First-principles data

Within PBE+U, Li14Mn2O9 [P-3, No. 147] is found to have a formation energy from the elements of -2.04 eV per atom. Within GFN1-xTB (tight binding), NbSi5C6 [P3m1, No. 156] is found to have an atomic volume of 11.7 Å^3/atom.